Calculated properties

4H-carborundum (P6_3mc, no. 186), Ru atom occupying a Si lattice site (RuSi), lowest-energy configuration for each charge state / HSE06 (remark: not checked against measurements) / formation energy relative to the unstrained crystal at -1.5% hydrostatic volume strain, charge -1, Fermi energy at the valence band edge 133 meV / formation energy relative to the unstrained crystal at +1.5% hydrostatic volume strain, charge -1, Fermi energy at the valence band edge -129 meV / formation energy at -2% (001) biaxial strain relative to the unstrained crystal, charge state -1, Fermi level at the valence band maximum 128 meV / formation energy at +2% (001) biaxial strain relative to the unstrained crystal, charge state -1, Fermi level at the valence band maximum -312 meV / change in defect formation energy at -1% strain under uniaxial stress along [100] for charge state -1, most favorable orientation, Fermi level at the VBM -28 meV / change in defect formation energy at +1% strain under uniaxial stress along [100] for charge state -1, most favorable orientation, Fermi level at the VBM -81 meV
indium gallium zinc oxide (InGaZnO4) (P2/m, no. 10), vacancy–Zn defect pair (VO–ZnGa), no cation disorder, lowest-energy defect geometry at each charge / HSE06 (remark: not checked against measurements) / formation energy relative to the unstrained crystal at -1.5% hydrostatic volume strain, charge -1, Fermi energy at the valence band edge -55 meV / formation energy at -2% (001) biaxial strain relative to the unstrained crystal, charge state -1, Fermi level at the valence band maximum -122 meV / formation energy relative to the unstrained crystal at -1% strain under [100] uniaxial stress, charge -1, Fermi energy at the valence band edge -24 meV / formation energy relative to the unstrained crystal at +1% strain under [100] uniaxial stress, charge -1, Fermi energy at the valence band edge 18 meV